{"compound": "hexagonal VN", "space_group": "P6₃/mmc", "method": "MS2", "density of states within about 0.2 eV of the Fermi level [states/eV per atom]": 0.432, "mean Fermi velocity [10⁵ m/s]": 2.679, "energy relative to the rocksalt structure [meV/atom]": -100.0}
{"compound": "Sr2HfRuO6", "space_group": "P4/mmm", "method": "rVV10", "remark": "doubtful", "spin polarisation near the Fermi level [%]": -67.59}
{"compound": "AlB2-type ZrB₂", "method": "DFT-PBEsol", "remark": "without LO-TO splitting", "top optical phonon [cm⁻¹]": 789}
{"compound": "orthorhombic AlAgKF₅", "space_group": "Pmmm", "system": "+1.12% shear, axes [001] and [100]", "method": "DFT-PBE", "calculated band gap [eV]": 3.18}
{"compound": "P4S5", "space_group": "P21/m", "system": "+0.75% uniaxial strain along [001]", "method": "rev-vdW-DF2", "energy relative to the unstrained cell [meV/atom]": 0.057, "uniaxial stress, positive in tension [GPa]": 0.145}
{"compound": "zincblende Si₀.₅Ge₀.₅", "method": "SevenNet-0 (machine-learned potential)", "bulk modulus [GPa]": 77}
{"compound": "cubic ordered BaTi₀.₅Hf₀.₅O₃", "space_group": "Fm3̄m", "method": "PBEsol+U", "volume [Å³ per atom]": 13.6}
{"compound": "monoclinic ordered Ga₀.₂₅Al₀.₇₅P₀.₂₅As₀.₇₅", "space_group": "Cm", "system": "uniaxially strained by +1.6% along [010], zero transverse strain", "method": "DFT-PBE", "hole mass (harmonic mean over directions) [m_e]": 0.212, "energy relative to the unstrained cell [meV/atom]": 2.312, "uniaxial stress, positive in tension [GPa]": 2.053}
{"compound": "trigonal Zn₂MgO₃", "space_group": "P3m1", "system": "biaxial ε∥ = +0.75%, (0001) plane", "method": "DFT-PBE", "lattice constant a [Å]": 3.318, "lattice constant c [Å]": 15.63, "density [g/cm³]": 4.525, "mean distance to the nearest neighbour [Å]": 2.004, "shortest distance from Zn to its first shell of neighbours [Å]": 2.008, "longest distance from Zn to its first shell of neighbours [Å]": 2.025}
{"compound": "orthorhombic BiLi₃As₂Cl₂", "space_group": "Fmm2", "system": "under an applied pressure of 3 GPa", "method": "PET-MAD-S 1.6 (machine-learned potential)", "volume [Å³ per atom]": 19.5}
{"compound": "orthorhombic SnCdH₃F₃", "space_group": "Pmmm", "method": "DFT-PBE", "density of states within about 0.2 eV of the Fermi level [states/eV per atom]": 0.116}
{"compound": "monoclinic Ti₂ZrPb₃O₉", "space_group": "Pm", "system": "biaxial ε∥ = +0.8%, (010) plane", "method": "DFT-PBE", "remark": "doubtful", "mean electron mass [electron masses]": 1.22}